{"formula": "AlN (aluminum nitride)", "case": "titanium–zirconium defect pair (TiAl–ZrAl), charge +1, spin 1/2, about Cs symmetry, nucleus: Al with 4 N at 1.87 to 1.90 Å, 2.96 Å from the atom with the most spin, mean of 2 alike", "xc": "DD-PBE0 on HSE06 geometries", "remark": "the isotropic part lacks core polarization", "isotropic component of the aluminum-27 hyperfine interaction [MHz]": 3.55, "²⁷Al anisotropic hyperfine constant b (A∥ = a + 2b) [MHz]": 0.62}
{"formula": "corundum (alumina)", "case": "carbon–lanthanum defect pair (CAl–LaAl), charge +2, spin 1/2, about C1 symmetry, nucleus: Al with 6 O at 1.80 to 1.98 Å, 1.85 Å from the atom with the most spin", "xc": "HSE06", "remark": "the isotropic part lacks core polarization", "isotropic component of the aluminum-27 hyperfine interaction [MHz]": -26.7, "²⁷Al anisotropic hyperfine constant b (A∥ = a + 2b) [MHz]": -0.59}